DFT results

compound; symmetry; case; functional; remark; ¹⁷⁷Hf isotropic hyperfine parameter a_iso [MHz]; ¹⁷⁷Hf dipolar HFC A_dip (A∥ = A_iso + 2A_dip) [MHz]
monoclinic HfO2; P21/c; Sc on Hf's site next to interstitial H, charge -1, spin 1/2, about C1 symmetry, nucleus: Hf with 7 O at 2.04 to 2.26 Å, 5.79 Å from the atom with the most spin; DD-PBE0 on HSE06 geometries; "hardly checked against measurements for such a metal; this charge is never the stable one; the orbital term is left out, and may be large; the isotropic part lacks core polarization"; 22.5; -0.49